| Crystal | Space group | System | Functional | Remark | Result |
|---|---|---|---|---|---|
| monoclinic HfO2 | P2_1/c, #14 | pair made of Hf-site Ba and O-site N, charge +2, spin 1/2, on the O site with 3 Hf at a mean 2.08 Å, about C1 symmetry, nucleus: O with 3 Hf at 2.10 to 2.16 Å, 2.65 Å from the atom with the most spin | r²SCAN on HSE06 geometries | in a test radical the isotropic part was over 25% off the all-electron value | isotropic ¹⁷O hyperfine coupling a -4.15 MHz; axial ¹⁷O hyperfine coupling b (A∥ = a + 2b) -3.13 MHz |
| corundum (Al2O3) | - | pair made of Al-site C and Al-site Ge, charge -1, spin 1/2, about C3 symmetry, nucleus: O with 4 Al at 1.84 to 1.98 Å, 4.13 Å from the atom with the most spin, mean of 3 alike | HSE06 | this charge is never the stable one | isotropic ¹⁷O hyperfine coupling a -4.29 MHz; axial ¹⁷O hyperfine coupling b (A∥ = a + 2b) -0.69 MHz; quadrupole coupling eQVzz/h of ¹⁷O 2.31 MHz; field-gradient asymmetry η 0.80; net spin on the atom (in its Voronoi cell) 0.004 electrons; net p spin on the atom (in its PAW sphere) 0.003 electrons |